DFT results

According to RPA on RPBE's orbitals, for r2SCAN's lowest face, Ag4CdAl3 (P3m1) has a RPA surface energy of 0.80 J m⁻².
According to RPA on RPBE's orbitals, for r2SCAN's lowest face, D022 TiAl3 (I4/mmm, No. 139) has a RPA surface energy of 1.66 J m⁻².
At the RPA on RPBE's orbitals, for r2SCAN's lowest face level, ZrGaAl2 (P4/mmm) shows a RPA surface energy of 1.07 J m⁻².
According to RPA on RPBE's orbitals, for r2SCAN+rVV10's lowest face, intermetallic ThCo (Cmcm, No. 63) has a RPA surface energy of 1.28 J m⁻².
At the RPA on RPBE's orbitals, for r2SCAN's lowest face level, calcium thallium indium nitride (Ca2Tl2In2N) (P-3m1, No. 164) shows a RPA surface energy of 0.48 J m⁻².
According to RPA on RPBE's orbitals, for r2SCAN's lowest face, intermetallic YZrNi2 (Amm2, No. 38) has a RPA surface energy of 1.46 J m⁻².
At the RPA on RPBE's orbitals, for r2SCAN's lowest face level, nickel aluminum germanide (NiAlGe) (F-43m, No. 216) shows a RPA surface energy of 1.55 J m⁻².
At the RPA on RPBE's orbitals, for r2SCAN's lowest face level, TaNiPt (I4mm) shows a RPA surface energy of 2.29 J m⁻².
At the RPA on RPBE's orbitals, for r2SCAN's lowest face level, CrB-type HfAl (Cmcm) shows a RPA surface energy of 1.93 J m⁻².
According to RPA on RPBE's orbitals, for r2SCAN's lowest face, hafnium tantalum silicide (HfTaSi) (I4/mmm, No. 139) has a RPA surface energy of 2.25 J m⁻².
According to RPA on RPBE's orbitals, for r2SCAN+rVV10's lowest face, lithium gallium selenide (LiGaSe2) (P-4m2, No. 115) has a RPA surface energy of 0.53 J m⁻².
At the RPA on RPBE's orbitals, for r2SCAN+rVV10's lowest face level, KNb2AsS2 (P-6m2, No. 187) shows a RPA surface energy of 0.69 J m⁻².
At the RPA on RPBE's orbitals, for r2SCAN's lowest face level, zincblende BP (F-43m, No. 216) shows a RPA surface energy of 2.30 J m⁻².
According to RPA on RPBE's orbitals, for r2SCAN's lowest face, intermetallic LaCu3Al2 (Cmmm, No. 65) has a RPA surface energy of 1.48 J m⁻².
According to RPA on RPBE's orbitals, for r2SCAN's lowest face, intermetallic TiNiCu (I4mm, No. 107) has a RPA surface energy of 2.18 J m⁻².
At the RPA on RPBE's orbitals, for r2SCAN's lowest face level, intermetallic TaZnGaAl (Pmmm, No. 47) shows a RPA surface energy of 1.08 J m⁻².
At the RPA on RPBE's orbitals, for r2SCAN's lowest face level, intermetallic LiMgPtAl (F-43m, No. 216) shows a RPA surface energy of 1.12 J m⁻².
At the RPA on RPBE's orbitals, for r2SCAN's lowest face level, intermetallic NbAl (Cmmm, No. 65) shows a RPA surface energy of 2.02 J m⁻².
At the RPA on RPBE's orbitals, for r2SCAN's lowest face level, nickel gallium germanide (Ni3Ga3Ge) (R-3m, No. 166) shows a RPA surface energy of 0.84 J m⁻².
At the RPA on RPBE's orbitals, for r2SCAN's lowest face level, TiNbNi6 (Pmm2) shows a RPA surface energy of 2.51 J m⁻².
According to RPA on RPBE's orbitals, for r2SCAN's lowest face, nickel zinc aluminum germanide (Ni4Zn2AlGe) (Pmmm, No. 47) has a RPA surface energy of 1.51 J m⁻².
At the RPA on RPBE's orbitals, for r2SCAN's lowest face level, copper scandium hafnium nitride (CuScHf2N4) (Cmmm, No. 65) shows a RPA surface energy of 1.30 J m⁻².
According to RPA on RPBE's orbitals, for r2SCAN's lowest face, intermetallic TiTa3Pt8 (Amm2, No. 38) has a RPA surface energy of 2.22 J m⁻².
According to RPA on RPBE's orbitals, for r2SCAN's lowest face, PtGaAl (R-3m) has a RPA surface energy of 1.19 J m⁻².
According to RPA on RPBE's orbitals, for r2SCAN's lowest face, intermetallic MgIrSn (F-43m, No. 216) has a RPA surface energy of 1.14 J m⁻².
At the RPA on RPBE's orbitals, for r2SCAN's lowest face level, Li2Ni2Ga2Al (R-3m) shows a RPA surface energy of 0.93 J m⁻².